Computed values

Compound & Symmetry & System & Functional & Remark & Result \\
\hline
SnSiO$_4$ & Pc, no. 7 & - & TPSS & doubtful & directionally averaged hole effective mass (harmonic mean) 4.433 m_e \\
TiSi3O8 & C222 & - & PBEsol & - & atomic volume 9 Å³/atom \\
ScGaAlN$_3$ & I4mm, no. 107 & -2% biaxial strain parallel to (001) & PBEsol & - & directionally averaged hole effective mass (harmonic mean) 0.277 m_e; total energy per atom referenced to zero strain 9.758 meV/atom; mean in-plane normal stress in the tension-positive convention -8.159 GPa \\
CdHg$_2$Zn$_3$Se$_6$ & Cm, no. 8 & - & Stillinger-Weber (force field) & - & minimum optical phonon frequency ω$_{min}$ at the Γ point (imaginary modes negative) 44.83 cm⁻¹ \\